DFT results

r2SCAN+rVV10 gives Al8 Cu1 Ni4 Rh1 in No. 65 (remark: doubtful: it includes the strain energy of another functional's geometry) an energy of mixing ΔE_mix (reference states: Ni2CuAl4 and Ni2RhAl4, both in space group I4/mmm) of 16.80 meV per atom.